Calculated properties

the gas-phase dissociative ionization e⁻ + GeMeCl3 → GeCl3 + CH3⁺ + 2 e⁻
functional: PBE0-D3(BJ)//ωB97X-D3(BJ)
remark: not checked against measurements
thermochemical threshold energy at 0 K: 13.24 eV

ruthenium adatom on the Al termination of CsCl-type RuAl(210), bulk-truncated surface, most stable termination
functional: RPBE
remark: not checked against measurements; its lowest form is Ru on Al's site plus Al adatom; uses lower magnetic states in which it wasn't relaxed
effective formation energy (against the bulk, stoichiometric crystal at 300 °C): 1.24 eV

surface reaction TiI2* + H* → TiI* + HI* on the Al-terminated Al3Ti(110) surface
functional: RPBE//rev-vdW-DF2
remark: only an estimate, as no saddle converged
activation barrier from the separately adsorbed reactants: 1.71 eV

gaseous TiCl4(PH3), name: tetrachloro(phosphine)titanium
functional: r2SCAN-D4//ωB97X-D3(BJ)
remark: not checked against measurements
vertical ionization energy: 9.66 eV
vertical electron affinity: 1.88 eV
adiabatic electron affinity: 2.39 eV
anion vertical detachment energy: 2.66 eV

elementary step CH2CN* + * → CH2* + CN* on Si-terminated TaSi2(10-12)
functional: harmonic transition-state theory on optB88-vdW//rev-vdW-DF2
remark: the same calculation in rev-vdW-DF2 missed its lab check on barriers; the surface itself rearranges
log10 of the forward rate constant in s⁻¹ (200 °C): 9.4
log10 of the forward rate constant in s⁻¹ (300 °C): 10.0
log10 of the forward rate constant in s⁻¹ (400 °C): 10.5
log10 of the backward rate constant in s⁻¹ (300 °C, per site at unit coverages): 8.4

CoAs2 (Pnnm), r2SCAN structure, axes c < a < b
functional: r2SCAN
product ρλ of resistivity and mean free path (constant mean free path, along a): 47.1 ×10⁻¹⁶ Ω m²
product ρλ of resistivity and mean free path (constant mean free path, along b): 47.6 ×10⁻¹⁶ Ω m²
product ρλ of resistivity and mean free path (constant mean free path, along c): 11.4 ×10⁻¹⁶ Ω m²
product ρλ of resistivity and mean free path (constant mean free path, from the conductivity's mean over directions): 23.1 ×10⁻¹⁶ Ω m²

substitutional N on the O site in amorphous Ga-Zn-O (Ga:Zn = 1:5), on a threefold-coordinated O site with Ga (1.80, 1.82 Å) and Zn (1.96 Å) neighbors in the pristine host
functional: HSE06 (relaxed in HSE06)
remark: a learned potential made the glass; not checked against measurements, and a related check on crystals missed; one site in one model
reaction energy of filling the O vacancy (negative if favourable) (from ½N2, charge 0 when empty and -1 when filled, Fermi level at the conduction band minimum): 0.37 eV
reaction energy of filling the O vacancy (negative if favourable) (from ½N2, charge +2 when empty and -1 when filled, Fermi level at the conduction band minimum): -1.30 eV

gaseous BCl3(NHMe2)⁺, doublet, in loosely held pieces, cation of: trichloro(dimethylamine)boron
functional: ωB97X-D3(BJ)
shortest B-Cl distance: 1.708 Å
B-N distance: 3.836 Å

Cl⁻ production by DEA to gas-phase MnO3Cl with MnO3 as the neutral fragment
functional: B2GP-PLYP-D3(BJ)//ωB97X-D3(BJ)
remark: not checked against measurements; the double hybrid and the other functionals disagree
thermochemical threshold energy at 0 K: 0.29 eV

Σ59 (553)[1-10] symmetric tilt grain boundary in fcc Ir
functional: PBEsol + Landauer transport
remark: the same calculation in r2SCAN missed its lab check
specific resistance: 0.545 fΩ m²
mean electron reflection probability: 51.5 %
Landauer conductance per area: 0.9452 ×10¹⁵ S/m²

amorphous oxide with a metal composition of In:Ga:Zn = 1:3:2, O atom (bonded to 1 In, 1 Ga and 1 Zn; 2.57 Å from the defect) at an O vacancy holding one H (charge +1; as H on metal; the missing O was bonded to 1 In, 1 Ga and 2 Zn; nearest metals Ga at 1.8 Å, Zn at 1.9 Å, In at 2.4 Å, Zn at 2.6 Å and Ga at 3.6 Å)
functional: r2SCAN
remark: not checked against measurements; a learned potential made the glass; without the cell's charged background, about 0.2 eV higher per unit of positive charge; with the core hole its sign may differ
initial-state O 1s binding-energy shift (relative to its element's mean in the defect-free film): -0.12 eV
initial-state O 1s binding-energy shift (relative to the same atom without the defect): -0.21 eV

AlMe2Cl adsorbed on α-quartz SiO2(0001) with 9.7 F per nm², molecularly adsorbed at 0.70 per nm²
functional: HSE06-D3//r2SCAN+rVV10
remark: not checked against measurements; at best metastable, as a reacted form is lower in r2SCAN+rVV10
adsorption energy (against half a free [AlMe2Cl]2 molecule): 0.15 eV

a free-standing (111) film of 5 cation layers cut from polar orthorhombic (Pca21) Hf0.5Zr0.5O2, polar axis c, Hf and Zr in alternate planes, with 4 × (O replaced by NH) on each face per 45 Å² cell
functional: one-shot HSE06 on r2SCAN+rVV10 orbitals and geometries
remark: not checked against measurements; sensitive to the arrangement of H; the k-mesh can miss a band edge
electron affinity (from the bulk band edge, polarization's positive face): -0.26 eV
electron affinity (from the bulk band edge, polarization's negative face): 1.46 eV

adsorbed silver cluster of 6 atoms on clean ZrN(100), lowest total energy among the structures sampled, no cluster-surface reaction
functional: r2SCAN+rVV10
remark: this method missed its lab check; a larger cell may hold a lower, longer shape; the program warned about an electronic state
energy to detach one atom as an isolated adatom: 0.67 eV

gaseous RhBr4, name: rhodium tetrabromide
functional: CCSD(T)//ωB97X-D3(BJ)
remark: not checked against measurements; a ground state's spin is unsure
adiabatic electron affinity: 4.45 eV
anion vertical detachment energy: 4.87 eV

Si(OEt)4 adsorbed on bare amorphous InGaZnO4, molecularly adsorbed at 0.86 per nm²
functional: r2SCAN+rVV10
remark: not checked against measurements; one small patch, and a learned potential made the glass; at best metastable, as a reacted form is lower in r2SCAN+rVV10
adsorption energy (negative if bound): -2.51 eV